r2SCAN+rVV10 gives C14H15NO5 in P1, no. 1 an electron mass (at 2° from b) of 1.9 m_e and an electron mass (at 7° from a) of 20 m_e.
r2SCAN meta-GGA gives Na2CaGe in Pmmn, no. 59 an electron density of states mass of 0.20 m_e, an effective density of conduction states at 300 K of 2.3e+18 per cm³, a distance to the next conduction band of 0.33 eV, a hole mass of 0.79 m_e, a hole density of states mass of 1.3 m_e and an effective density of valence states at 300 K of 3.9e+19 per cm³.